Computed values

r2SCAN run on Ge vacancy near the interface of SiO2 on relaxed Si0.75Ge0.25(001), 7.9 Å into Si0.75Ge0.25 from interface 1, local environment 1 Ge + 3 Si (remark: one site in one model; the same calculation in HSE06 missed its lab check) finished: Et − Ev (0/-1), Si0.75Ge0.25 = 0.22 eV
HISS run on O vacancy with added H near the interface of HfO2/SiO2 on Si0.75Ge0.25(001) strained to Si, distance to interface 1: 0.1 Å, in the a-SiO2 that adjoins the (001)-oriented top surface of Si0.75Ge0.25 there (remark: one site in one model; the same calculation in HSE06 missed its lab check) finished: Et − Ev (+1/-1), Si0.75Ge0.25 = 0.82 eV